compound & space group & functional & result \\
\hline
La$_{3}$CBr$_{6}$ & P$\bar{1}$, triclinic & HSE06 & computed minimum vertical gap between the valence and conduction bands 1.17 eV \\
Ca$_{3}$LaIr & P4/mmm, tetragonal & PBEsol & modulus of elasticity in shear 18 GPa; modulus of elasticity 45 GPa \\